DFT (LDA) gives the neutral cesium vacancy (VCs) in Cl4Cs2F2Se (I4/mmm, tetragonal) (36-atom cell) a theoretical widest gap near the Fermi level of 2.556 eV and a theoretical gap between filled and empty levels of 0.000 eV. DFT-PBEsol gives a (100)-oriented IrLa4Ru surface (Cmmm, orthorhombic) (9.4 Å film) a work function of 2.6 eV.